Calculated properties

Compound, Symmetry, Method, Result
As2 Eu1 Ni2, No. 139, r²SCAN, absolute value of eQV_zz/h at the nickel nucleus 5.54 MHz; highest nuclear quadrupole resonance frequency of nickel 2.77 MHz; principal component of the electric field gradient at the arsenic site 15.4 ×10²¹ V/m²; electric field gradient asymmetry η at the arsenic nucleus 0.00; absolute value of eQV_zz/h at the arsenic nucleus 116 MHz; highest nuclear quadrupole resonance frequency of arsenic 57.9 MHz
C₁₄H₁₄AgClN₄O₄, No. 2, r2SCAN+rVV10, number of 4d electrons per silver atom in filled states 9.8; DOS-weighted average of E − E_VBM over occupied Ag 4d states -2.04 eV; number of 2p electrons per carbon atom in filled states 2.8; DOS-weighted average of E − E_VBM over occupied C 2p states -5.22 eV; number of 2p electrons per oxygen atom in filled states 4.7; DOS-weighted average of E − E_VBM over occupied O 2p states -3.98 eV
C₁₆H₁₂BrNO₂, No. 2, r2SCAN+rVV10, mean Bader basin volume V_Bader of C 10.1 Å^3; mean Bader basin volume V_Bader of H 6.4 Å^3; mean Bader basin volume V_Bader of O 16.3 Å^3; mean Bader basin volume V_Bader of N 11.6 Å^3; mean Bader basin volume V_Bader of Br 31.7 Å^3
Fe1 Pt1 Ti2, No. 123, r²SCAN, free-carrier plasma frequency 4.54 eV; Fermi-surface rms average of v_F 4.61 ×10⁵ m/s; figure of merit ρ_0λ 11.6 ×10⁻¹⁶ Ω m²; smallest intraband plasma frequency 1.98 eV; maximum plasma frequency 5.39 eV; ρλ product along the best axis 8.40 ×10⁻¹⁶ Ω m²
B1 Br1 C20 F14, No. 2, r2SCAN+rVV10, energy above the ground-state hull 418 meV atom⁻¹; cohesive energy (E_coh) 5.54 eV atom⁻¹; volumetric mass density 2.22 g cm⁻³
C2 N3 Zr8, No. 12, r²SCAN, electronic density of states at the Fermi level N(E_F) 0.48 per eV per atom
Ir3 Pt1, No. 123, r²SCAN, intensity reflection coefficient at 450 nm 75 %; intensity reflection coefficient at 550 nm 76 %; intensity reflection coefficient at 633 nm 77 %; intensity reflection coefficient at 650 nm 78 %
In1 Li4 O6 Sb1, No. 5, r²SCAN, number of 5s electrons per indium atom in filled states 0.6; DOS-weighted average of E − E_VBM over occupied In 5s states -4.59 eV; number of 5p electrons per indium atom in filled states 0.7; DOS-weighted average of E − E_VBM over occupied In 5p states -2.91 eV; number of 5s electrons per antimony atom in filled states 0.7; DOS-weighted average of E − E_VBM over occupied Sb 5s states -7.11 eV
TaPtGa, F-43m, r²SCAN, electron density-of-states effective mass 0.64 m₀; effective DOS N_c (T = 300 K) 1.3e+19 cm^-3; splitting between the lowest and second-lowest conduction bands 0.19 eV; effective hole mass 0.44 m₀; hole density-of-states effective mass 5.2 m₀; N_v at room temperature 3e+20 cm^-3
Al4 Mg1 Sc1, No. 216, r²SCAN, mean net atomic charge of Sc from Bader analysis 1.39 e; mean net atomic charge of Mg from Bader analysis 1.55 e; mean net atomic charge of Al from Bader analysis -0.74 e
Au1 S1 Te2, No. 2, r2SCAN+rVV10, elastic stiffness C45 2.7 GPa; elastic stiffness C46 0.3 GPa; elastic stiffness C56 -6.4 GPa
Ti1 V5, No. 12, r²SCAN, distance between nearest vanadium atoms 2.60 Å; nearest-neighbour bond length d(Ti–V) 2.65 Å